First-principles data

Crystal & Symmetry & Theory & Result \\
\hline
Ba3SrCo4O12 & Pmm2 & r2SCAN+U & electric field gradient V$_{zz}$ at Sr 6.44 ×10²¹ V/m²; EFG asymmetry parameter η at the Sr site 0.11; magnitude of the Sr quadrupole coupling constant 47.5 MHz; highest NQR transition frequency for Sr 7.91 MHz \\
PbInVCl$_{6}$ & P312 & r2SCAN+U+rVV10 & electric field gradient V$_{zz}$ at Pb 10.2 ×10²¹ V/m²; EFG asymmetry parameter η at the Pb site 0.00; electric field gradient V$_{zz}$ at In -0.43 ×10²¹ V/m²; EFG asymmetry parameter η at the In site 0.00; magnitude of the In quadrupole coupling constant 7.99 MHz; highest NQR transition frequency for In 1.33 MHz \\
FeCo$_{3}$ & Imma & r2SCAN meta-GGA & electric field gradient V$_{zz}$ at Fe 0.83 ×10²¹ V/m²; EFG asymmetry parameter η at the Fe site 0.13 \\
KLiBe2As2 & P-3m1 & r2SCAN meta-GGA & electric field gradient V$_{zz}$ at K -2.86 ×10²¹ V/m²; EFG asymmetry parameter η at the K site 0.00; magnitude of the K quadrupole coupling constant 4.18 MHz; highest NQR transition frequency for K 2.09 MHz; electric field gradient V$_{zz}$ at Li 0.00 ×10²¹ V/m²; electric field gradient V$_{zz}$ at Be 0.92 ×10²¹ V/m² \\